Computed values

Formula & Symmetry & Case & Functional & Remark & Solution energy (without zero-point energy) [eV] & Solution energy (with zero-point energy) [eV] \\
\hline
Ru & No. 194 & interstitial Br atom, lowest-energy site, Br coordinated by 4 Ru, Br from HBr with H$_2$ released & r2SCAN & not checked against measurements; the small cell strains the interstitial, raising its energy & 10.02 & 10.06 \\